Computed values

According to r2SCAN, the (100) surface of AuCu5 [Cmmm] (5.5 Å film) has a surface energy per unit area of 1.6 J/m².